ordered Hf2TiSi0.5Ge1.5 (No. 38), under uniaxial strain of +2.4% in the [100] direction, other dimensions fixed by BLYP => calculated electronic band gap 0.00 eV
BeMg3Te4 (P-4m2) by DFT-r2SCAN => calculated Eg (direct) 2.828 eV